Calculated properties

1. ordered Hf$_{0.5}$Ti$_{0.5}$O$_{2}$ (C2, #5): DFT (PBE) theoretical bandgap 2.52 eV; vs measured: Hf0.5Ti0.5O2 (orthorhombic, Pbcn): optical gap 3.42 eV (nanostructure, nanocrystalline sputtered film, allowed indirect transition, optical transmission)
2. cobalt nickel silicide (CoNiSi$_{4}$) (P4/mmm, #123), (101) surface, 6.2 Å film: MACE-MPA-0 (machine-learned potential) E$_{surf}$ 1.30 J/m^2
3. NbW3S8 (Cm), sheet, 2 layers: DFT-LDA work function Φ 5.98 eV
4. W5Mo2 (C2/m): PET-OMat-S (machine-learned potential) E$_{form}$ -0.01 eV/atom
5. D03 TaW$_{3}$(110) slab, 9.0 Å film: DFT-LDA (remark: doubtful) density of states within about 0.2 eV of the Fermi energy 0.679 states/eV per atom
6. carbon(111) slab (Fd$\bar{3}$m, #227), 4.1 Å film, hydrogen-capped: DFT (PBEsol) surface formation energy with respect to the bulk and H$_{2}$ molecules -0.912 J/m^2
7. hcp ruthenium metal(10$\bar{1}$0) slab, 7.1 Å film: DFT (PBEsol) (remark: doubtful: it includes the strain energy of another functional's geometry) E$_{surf}$ 3.49 J/m^2
8. In$_{3}$Sb$_{3}$SeTe$_{2}$S$_{6}$ (Cm, #8): MS2 (remark: doubtful: it includes the strain energy of another functional's geometry) ΔE$_{mix}$ vs. Cm In$_{3}$Sb$_{3}$SeTe$_{8}$ and Cm In$_{3}$Sb$_{3}$SeS$_{8}$ 24.25 meV atom⁻¹
9. Ge5Si (R3), neutral Ge vacancy (site 6 of 6), 24-atom cell, Ge-rich: rev-vdW-DF2 (remark: doubtful: it includes the strain energy of another functional's geometry) formation energy E$_{f}$ 1.96 eV
10. Cd2Zn3Se4Te (Imm2), (100) surface, 8.5 Å film: DFT-LDA (remark: doubtful: it includes the strain energy of another functional's geometry) E$_{surf}$ 0.41 J/m^2
11. TiTaNb2C2 (P3m1): DFT (PBEsol) density of states within about 0.4 eV of the Fermi energy 0.592 states/eV per atom
12. ordered Sn$_{0.25}$Si$_{0.25}$Ge$_{0.5}$ (Cm, #8): DFT (PBEsol) unit-cell parameter a 13.62 Å, lattice parameter b 4.122 Å, c-axis lattice parameter 11.67 Å
13. ordered Ge$_{0.5}$Si$_{0.5}$O$_{2}$(100) slab (P2$_{1}$, #4), 4.3 Å film: DFT (PBEsol) ionization energy 8.37 eV
14. stishovite (silicon dioxide) (P4$_{2}$/mnm, #136), (100) surface, 10.5 Å film: MS2 (remark: doubtful: it includes the strain energy of another functional's geometry) E$_{surf}$ 1.29 J/m^2; vs measured: SiO2 (phase not stated): mean surface energy 0.2577 J/m² (powder, filler surface in air, sum of dispersion and polar components, gravimetric wetting measurement)
15. B2O3 (R-3c), sheet, 4 layers: DFT-LDA theoretical E$_{g}$ (direct) 4.969 eV
16. wurtzite zinc sulphide(10$\bar{1}$0) slab, 9.8 Å film: HSE06@PBE theoretical bandgap 3.51 eV; vs measured: bulk ZnS (2H, P63mc): band gap 3.91 eV (2 K, gap at Gamma)
17. chromium iron antimonide (CrFeSb$_{2}$) (P$\bar{3}$m1, #164): PET-OMat-S (machine-learned potential) E$_{form}$ 0.06 eV/atom
18. MgAgAs-type ScAuSn(110) slab, 6.9 Å film: DFT-LDA work function Φ 4.54 eV
19. ordered Hf$_{0.5}$Zr$_{0.5}$SiO$_{4}$ (I$\bar{4}$m2, #119), neutral $\mathrm{Va_{Si}}$ (site 1 of 2), 36-atom cell: DFT (PBE) total spin magnetic moment of the cell 4 Bohr magnetons, maximum spin magnetic moment on a single atom 0.700 Bohr magnetons
20. cadmium tin telluride (CdSnTe$_{3}$) (R3m, #160), (11$\bar{2}$0) surface, 6.6 Å film: r2SCAN meta-GGA theoretical bandgap 0.00 eV
21. willemite-II silicon nitride, neutral $\mathrm{H_{i}}$, 28-atom cell, Si-rich: PET-OMat-S (machine-learned potential) formation energy E$_{f}$ 1.01 eV
22. strontium phosphide (Sr$_{3}$P$_{4}$) (Fdd2, #43): r2SCAN meta-GGA theoretical bandgap 1.10 eV
23. Sn2Ge5Si (R3m), Bi substituting for Sn (next to 4 Ge), 12.5% Bi: rev-vdW-DF2 density of states within about 0.4 eV of the Fermi energy 0.134 states/eV per atom
24. Ti-Ni-Cu compound TiNiCu (I4mm, #107), (110) surface, 8.7 Å film: DFT (PBE) (remark: doubtful: it includes the strain energy of another functional's geometry) E$_{surf}$ 1.92 J/m^2
25. HfZrTi2O8 (Pm), neutral H interstitial, 24-atom cell, from the pure elements: DFT (PBEsol) formation energy E$_{f}$ 0.71 eV
26. ScGe$_{2}$SbTe$_{5}$ (P3m1, #156), $\mathrm{Al_{Ge}}$ (site 2 of 2), 1 in 8: rVV10 substitution energy 0.02 eV
27. H$_{5}$As$_{2}$PO$_{10}$ (P$\bar{1}$, #2): r²SCAN+D3(BJ) ρ 3.384 g/cm³, average nearest-neighbor distance 1.299 Å, unit-cell parameter a 4.538 Å, lattice parameter b 5.619 Å, c-axis lattice parameter 7.039 Å, mean As–neighbor distance (4 nearest neighbors) 1.704 Å
28. titanium molybdenum aluminum carbide (Ti$_{3}$Mo$_{3}$Al$_{2}$C$_{4}$) (P3m1, #156), $\mathrm{Sn_{Al}}$ (next to 6 Al and 6 Mo), 12.5% Sn: DFT-LDA density of states within about 0.4 eV of the Fermi energy 0.437 states/eV per atom
29. ordered In$_{0.625}$Ga$_{0.25}$Al$_{0.125}$Sb (Amm2, #38): DFT (PBE) E$_{form}$ -0.13 eV/atom
30. arsenic(III) iodide (P$\bar{3}$1m, #162), freestanding sheet, 3 layers: PBE+D3(BJ) ionization energy 6.04 eV
31. titanium tungsten oxide (TiWO$_{5}$) (Pmn2$_{1}$, #31): MACE-MPA-0 (machine-learned potential) frequency of the lowest Γ-point optical mode (negative values denote imaginary frequencies) 35.92 cm^-1
32. GeSb$_{2}$Se$_{4}$(11$\bar{2}$0) slab (R$\bar{3}$m, #166), 5.7 Å film: DFT (PBEsol) average nearest-neighbor distance 2.504 Å, vertical distance between the film's topmost and bottommost nuclei 4.454 Å, shortest interatomic contact 2.318 Å